Calculated properties

PBE0-D3(BJ) run on gaseous Zr(allyl)(NMe2)3 finished: shortest Zr-C distance, centre to ligand = 2.448 angstrom, maximum centre–ligand Zr–C bond distance = 2.528 angstrom, shortest Zr-N distance, centre to ligand = 2.045 angstrom, maximum centre–ligand Zr–N bond distance = 2.061 angstrom, IAO charge on the central Zr = 1.34 e, Q_Bader of the central Zr = 2.31 e